Simulation summary

1. Mo(110) (bare) against a-Si3N4 terminated by NH2 at 4.3 per nm² and NH at 4.3 per nm², initial uptake of tetrakis(dimethylamido)molybdenum after the inhibitor (dimethylamino)trimethylsilane (100 Pa; a full layer wherever it stays), partial pressure of the precursor: 10 Pa: transition-state theory on optB88-vdW//r2SCAN+rVV10 (no better than guessing on published processes) (remark: r2SCAN+rVV10 missed its lab check on sticking probabilities; first steps on ideal surfaces, not a film's selectivity; one patch of a glass that a learned potential made; the reference surface relaxed to a lower form; the slab has a lower form; this approach missed its lab check on selectivity; uptake on Mo(110) may be too high) decadic logarithm of the uptake rate ratio r(Mo(110))/r(Si3N4) at 150 °C -12.9, decadic logarithm of the uptake rate ratio r(Mo(110))/r(Si3N4) at 250 °C -10.9, decadic logarithm of the uptake rate ratio r(Mo(110))/r(Si3N4) at 350 °C -9.5